| Formula | Case | Theory | Remark | O K-edge absorption onset at a cross section of 0.25 Mb [eV] | O K-edge absorption centroid position in the 528–548 eV window [eV] | O K-edge NEXAFS peak position (1st of 4) [eV] | Photon energy of O K-edge absorption peak 2 of 4 [eV] | O K-edge XANES peak position (peak 3 of 4) [eV] | Position of the 4th of 4 absorption peaks at the O K edge [eV] |
|---|---|---|---|---|---|---|---|---|---|
| amorphous In-Ga-Zn oxide (In:Ga:Zn = 5:1:6) | O atom (neighbours Zn at 1.85 Å (which has 3 O), Ga at 1.85 Å (4 O), Zn at 2.00 Å (4 O), Zn at 2.40 Å (4 O); 3.93 Å from the defect) at an O vacancy (charge +2; the missing O was bonded to 1 In and 3 Zn; nearest metals Zn at 2.2 Å, In at 2.3 Å, Zn at 2.3 Å, Zn at 2.9 Å and Zn at 3.7 Å), 1 eV broadening, energy scale calibrated to ZnO's measured peak | LAK with a full core hole on r2SCAN geometries | such values missed their lab check; a learned potential made the glass; includes a lasting rearrangement of the glass | 532.18 | 538.54 | 534.5 | 537.9 | 542.2 | 545.0 |